First-principles data

SiH3(NMe2) adsorbed on bare β-Si3N4(10-10), coverage 0.76 per nm², reacted: split into SiC2H8N (on N) and H (on Si), 1 Si-H bond opened by RPBE-D3//r2SCAN+rVV10 (remark: not checked against measurements; other products may be lower) => reactive adsorption energy E_ads vs. gas-phase adsorbate (more negative = stronger binding) -4.00 eV